Task: estimate the r²SCAN+rVV10 result for Ag2ZrCl6 (R-3) (-2% biaxial strain in the (0001) plane).
Answer: E_strained − E_unstrained 2.498 meV per atom and average in-plane stress (tensile positive) -0.820 GPa

Q: What does HSE06 give for Hf₄AgCu (P4/mmm)?
A: The bulk modulus B is 116 GPa.

Task: estimate the PBE0 result for Mg2SiO4 (Cmc21) (at 20 GPa).
Answer: calculated direct gap Eg,dir 8.572 eV
Experiment gives Mg2SiO4 (forsterite, Pnma) at ambient pressure a band gap of 8.4 eV (single crystal).

Q: What does GGA-PBEsol give for MgAl₂SiO₆ (R3̄) (remark: without LO-TO splitting)?
A: The highest phonon wavenumber at q = 0 (without LO–TO splitting) is 786 cm⁻¹.